Simulation summary

r2SCAN+U+rVV10 shifted to the HSE06 gap predicts that Cs5CrCl8 (Cmmm, no. 65) has a refractive index extrapolated to infinite wavelength of 1.55, an ε_∞ of 2.39, a refractive index at 589 nm of 1.57, a long-wavelength Δn of 0.009, a Δn at 589 nm of 0.011 and a ν_d of 36. r2SCAN+rVV10 shifted to the HSE06 gap gives Sb8Se9S3 (P-1) a refractive index extrapolated to infinite wavelength of 3.70, an ε_∞ of 13.7, a refractive index at 589 nm of 4.94, a long-wavelength Δn of 0.581, a Δn at 589 nm of 1.316 and a direct-transition absorption onset at α = 1 × 10⁴ cm⁻¹ of 1.64 eV. r2SCAN+rVV10 shifted to the HSE06 gap predicts that LiGa(NH2)4 (P21, no. 4) has a refractive index extrapolated to infinite wavelength of 1.62, an ε_∞ of 2.64, a refractive index at 589 nm of 1.65, a long-wavelength Δn of 0.023, a Δn at 589 nm of 0.028 and a ν_d of 43. r2SCAN shifted to the HSE06 gap predicts that Tb2Au5F21 (P-1) has a refractive index extrapolated to infinite wavelength of 1.66, an ε_∞ of 2.77, a refractive index at 589 nm of 1.69, a long-wavelength Δn of 0.072, a Δn at 589 nm of 0.078 and a ν_d of 38. r2SCAN shifted to the HSE06 gap gives HgZnS2 (Pmn21, no. 31) a refractive index extrapolated to infinite wavelength of 2.56, an ε_∞ of 6.55, a refractive index at 589 nm of 2.78, a long-wavelength Δn of 0.087, a Δn at 589 nm of 0.147 and a direct-transition absorption onset at α = 1 × 10⁴ cm⁻¹ of 1.59 eV. r2SCAN+U+rVV10 shifted to the HSE06 gap gives KMnSbI6 (P312, no. 149) a refractive index extrapolated to infinite wavelength of 2.29, an ε_∞ of 5.24, a refractive index at 589 nm of 2.51, a long-wavelength Δn of 0.078, a Δn at 589 nm of 0.122 and a ν_d of 6.6. r2SCAN+rVV10 shifted to the HSE06 gap predicts that Rb2Y2NpSe6 (C2/m, no. 12) has a refractive index extrapolated to infinite wavelength of 2.21, an ε_∞ of 4.90, a refractive index at 589 nm of 2.35, a long-wavelength Δn of 0.174, a Δn at 589 nm of 0.244 and a direct-transition absorption onset at α = 1 × 10⁴ cm⁻¹ of 2.76 eV. r2SCAN+rVV10 shifted to the HSE06 gap gives C16H14O2S (P-1, no. 2) a refractive index extrapolated to infinite wavelength of 2.01, an ε_∞ of 4.04, a refractive index at 589 nm of 2.33, a long-wavelength Δn of 0.893, a Δn at 589 nm of 1.516 and a direct-transition absorption onset at α = 1 × 10⁴ cm⁻¹ of 2.66 eV. r2SCAN shifted to the HSE06 gap gives SrLuSi4N7 (P63mc, no. 186) a refractive index extrapolated to infinite wavelength of 2.12, an ε_∞ of 4.51, a refractive index at 589 nm of 2.17, a long-wavelength Δn of 0.010, a Δn at 589 nm of 0.013 and a ν_d of 36. r2SCAN+rVV10 shifted to the HSE06 gap predicts that K2Cd3Te4 (Pnma, no. 62) has a refractive index extrapolated to infinite wavelength of 2.47, an ε_∞ of 6.12, a refractive index at 589 nm of 2.73, a long-wavelength Δn of 0.117, a Δn at 589 nm of 0.154 and a direct-transition absorption onset at α = 1 × 10⁴ cm⁻¹ of 2.43 eV. r2SCAN shifted to the HSE06 gap predicts that Na2Cu2PoO6 (C2/m, no. 12) has a refractive index extrapolated to infinite wavelength of 2.04, an ε_∞ of 4.16, a refractive index at 589 nm of 2.18, a long-wavelength Δn of 0.406, a Δn at 589 nm of 0.541 and a direct-transition absorption onset at α = 1 × 10⁴ cm⁻¹ of 2.58 eV. r2SCAN+rVV10 shifted to the HSE06 gap predicts that Tc3Se4I (P21/c) has a refractive index extrapolated to infinite wavelength of 3.36, an ε_∞ of 11.3, a refractive index at 589 nm of 4.04, a long-wavelength Δn of 0.205, a Δn at 589 nm of 0.514 and a direct-transition absorption onset at α = 1 × 10⁴ cm⁻¹ of 1.47 eV. r2SCAN shifted to the HSE06 gap gives RbRuTeO6 (P312, no. 149) a refractive index extrapolated to infinite wavelength of 2.02, an ε_∞ of 4.07, a refractive index at 589 nm of 2.16, a long-wavelength Δn of 0.265, a Δn at 589 nm of 0.406 and a direct-transition absorption onset at α = 1 × 10⁴ cm⁻¹ of 2.40 eV. r2SCAN+rVV10 shifted to the HSE06 gap gives Y7C2NI12 (P-1, no. 2) a refractive index extrapolated to infinite wavelength of 2.27, an ε_∞ of 5.16, a refractive index at 589 nm of 2.45, a long-wavelength Δn of 0.076, a Δn at 589 nm of 0.138 and a direct-transition absorption onset at α = 1 × 10⁴ cm⁻¹ of 2.85 eV. r2SCAN+rVV10 shifted to the HSE06 gap predicts that C2H5O6P (P21/c, no. 14) has a refractive index extrapolated to infinite wavelength of 1.54, an ε_∞ of 2.37, a refractive index at 589 nm of 1.55, a long-wavelength Δn of 0.046, a Δn at 589 nm of 0.047 and a ν_d of 78. r2SCAN+rVV10 shifted to the HSE06 gap gives Cs4Sr3Br10 (I4/mmm) a refractive index extrapolated to infinite wavelength of 1.66, an ε_∞ of 2.77, a refractive index at 589 nm of 1.69, a long-wavelength Δn of 0.005, a Δn at 589 nm of 0.005 and a ν_d of 36.